Simulation summary

DFT (r2SCAN) run on CuGa5S8 in P-4 finished: shear modulus μ = 32 GPa, E = 80 GPa
r2SCANh run on NiB32As32 in P-43m finished: bandgap calculated with spin–orbit coupling (SOC) = 1.68 eV, D_calc = 5.30 g/cc, formation energy ΔE_cp relative to the most competing phases = 61 meV atom⁻¹
r2SCAN+rVV10 run on Nb2BiS4(0001) surface in R-3m finished: γ_surf = 0.23 J/m²
hybrid DFT (HSE06) run on PbAl7Ga7CdAs16 in C2 finished: calculated energy band gap = 1.06 eV
r2SCAN+rVV10 run on ZrMgAc2Te6 in P21/c finished: formation energy from the elements = -1.47 eV per atom
DFT-PBEsol run on Ni12Si3Sb in Im-3m finished: shear modulus μ = 105 GPa, E = 273 GPa
RPBE run on Au6NiLi(101) surface in Pmmm finished: DFT-RPBE adsorption energy E_ads of H = 0.05 eV
DFT (r2SCAN) run on LaRh6As4 in P-6m2 finished: D_calc = 10.01 g/cc, formation energy ΔE_cp relative to the most competing phases = 17 meV atom⁻¹, E_coh = 5.12 eV per atom, density of states at the Fermi energy = 0.51 per eV per atom
DFT (r2SCAN) run on Nb6O in C2/m finished: calculated energy band gap = 0.00 eV
DFT (r2SCAN) run on NbMgLi5N4 in Pmmn finished: net magnetization = 0.00 Bohr magnetons per atom
DFT (r2SCAN) run on Sr2Ru3O12 in C2/c finished: V/N = 15.6 Å^3/atom
r2SCAN+rVV10 run on Sn5In2Ni9Cs in P-6m2 finished: formation energy from the elements = -0.17 eV per atom
hybrid DFT (HSE06) run on GaMg6Li5Na4Sb8O32 in I-4 finished: calculated minimum vertical gap between the valence and conduction bands = 4.19 eV
DFT (r2SCAN) run on LaPaNi2Si2 in P-3m1 finished: shear modulus μ = 41 GPa, E = 111 GPa
r2SCAN+U run on VBO4 in P3121 finished: net magnetization = 0.00 Bohr magnetons per atom
DFT (r2SCAN) run on actinium oxide(01-11) surface in P-3m1 finished: γ_surf = 0.71 J/m²
HSE06, as a correction to r2SCAN+rVV10 run on Ga2HgSe2(0001) surface in R-3m finished: IP (HSE06) = 5.63 eV, electron affinity χ calculated with HSE06 = 3.93 eV
DFT (r2SCAN) run on BeGeAs2 in I-42d finished: net magnetization = 0.00 Bohr magnetons per atom
r2SCAN, against HSE06's band edges run on Be2Ge2SbAs3 in C2, interstitial H finished: donor CTL below the CB minimum = 0.38 eV, acceptor level above the VBM = 0.55 eV, depth of the defect's deepest level from the nearer band edge = 0.38 eV, defect formation energy of interstitial hydrogen in the +1 charge state for E_F at the top of the valence band = 1.63 eV
r2SCAN+rVV10 run on Al2Ge2TeO10 in P42/mnm finished: D_calc = 5.72 g/cc, E_coh = 5.32 eV per atom
DFT (r2SCAN) run on CaTe2O5(110) surface in P42/nbc finished: γ_surf = 0.57 J/m²
DFT (r2SCAN) run on zinc uranate in Cmmm finished: shear modulus μ = 54 GPa, E = 144 GPa
DFT (r2SCAN) run on Au2FeMn(112) surface in I4/mmm, slab: large finished: E_ads(C) from r2SCAN = 3.25 eV, E_ads(O) from r2SCAN = -0.43 eV, difference in adsorption energies (C minus O) at the r²SCAN level = 3.68 eV
r2SCAN+U run on V7Ti16SrO40 in P-1 finished: D_calc = 4.38 g/cc, formation energy ΔE_cp relative to the most competing phases = 42 meV atom⁻¹